Al(CH3)2Cl_ad → Al(CH3)2_ad + Cl_ad on Al-terminated γ-TiAl (110) / rev-vdW-DF2 / Al–Cl distance in the transition state, breaking bond: 3.15 angstrom / magnitude of the TS imaginary frequency with the slab atoms held fixed: 56 cm⁻¹ / net charge on the adsorbate at the saddle point (Bader partitioning): -1.33 e / zero-point vibrational energy correction to the forward reaction barrier: -0.01 eV
dissociation of adsorbed AlHCl into adsorbed AlH and Cl on Rh(111) / rev-vdW-DF2 (remark: the barrier may be far too high, as the path may not begin at the reactant's lowest pose) / Al–Cl distance in the transition state, breaking bond: 2.59 angstrom / magnitude of the TS imaginary frequency with the slab atoms held fixed: 102 cm⁻¹ / net charge on the adsorbate at the saddle point (Bader partitioning): 0.78 e / zero-point vibrational energy correction to the forward reaction barrier: -0.01 eV
the reaction Al(N(CH3)2)Cl2* → Al(N(CH3)2)Cl* + Cl* on Al-terminated θ-CuAl2(001) / rev-vdW-DF2 / Al–Cl distance in the transition state, breaking bond: 3.11 angstrom / magnitude of the TS imaginary frequency with the slab atoms held fixed: 69 cm⁻¹ / net charge on the adsorbate at the saddle point (Bader partitioning): -1.45 e / zero-point vibrational energy correction to the forward reaction barrier: -0.02 eV
the reaction Al(C2H5)3Cl* → Al(C2H5)3* + Cl* on Al/Sc-terminated Al3Sc(111) / rev-vdW-DF2 (remark: the barrier may be too low, as DFT didn't follow the whole path) / Al–Cl distance in the transition state, breaking bond: 3.88 angstrom / magnitude of the TS imaginary frequency with the slab atoms held fixed: 23 cm⁻¹ / net charge on the adsorbate at the saddle point (Bader partitioning): -0.98 e / zero-point vibrational energy correction to the forward reaction barrier: -0.02 eV
Al(acac)Cl2* → Al(acac)Cl* + Cl* on the Al/Co-terminated CoAl(110) surface, acac: acetylacetonate / rev-vdW-DF2 (remark: the saddle has no imaginary mode on a rigid slab) / Al–Cl distance in the transition state, breaking bond: 2.83 angstrom / net charge on the adsorbate at the saddle point (Bader partitioning): -1.47 e / zero-point vibrational energy correction to the forward reaction barrier: -0.01 eV
Cl ligand detachment on Al-terminated RuAl(100) (Al(N(CH3)2)Cl → Al(N(CH3)2) + Cl, all species adsorbed) / rev-vdW-DF2 / Al–Cl distance in the transition state, breaking bond: 3.48 angstrom / magnitude of the TS imaginary frequency with the slab atoms held fixed: 45 cm⁻¹ / net charge on the adsorbate at the saddle point (Bader partitioning): -1.16 e / zero-point vibrational energy correction to the forward reaction barrier: -0.03 eV
the reaction AlHCl* → AlH* + Cl* on Al/Ir-terminated IrAl(110) / rev-vdW-DF2 / Al–Cl distance in the transition state, breaking bond: 2.66 angstrom / magnitude of the TS imaginary frequency with the slab atoms held fixed: 94 cm⁻¹ / net charge on the adsorbate at the saddle point (Bader partitioning): 0.56 e / zero-point vibrational energy correction to the forward reaction barrier: -0.02 eV
reaction AlCpCl2* → AlCpCl* + Cl* on Al-terminated Al3Ta(110) / rev-vdW-DF2 / Al–Cl distance in the transition state, breaking bond: 5.52 angstrom / magnitude of the TS imaginary frequency with the slab atoms held fixed: 37 cm⁻¹ / net charge on the adsorbate at the saddle point (Bader partitioning): -1.30 e / zero-point vibrational energy correction to the forward reaction barrier: -0.02 eV
the reaction Al(CH3CH(CH2)CH3)2Cl* → Al(CH3CH(CH2)CH3)2* + Cl* on Al/Ni-terminated NiAl(110) / rev-vdW-DF2 (remark: the saddle has no imaginary mode on a rigid slab) / Al–Cl distance in the transition state, breaking bond: 3.43 angstrom / net charge on the adsorbate at the saddle point (Bader partitioning): -0.22 e / zero-point vibrational energy correction to the forward reaction barrier: -0.01 eV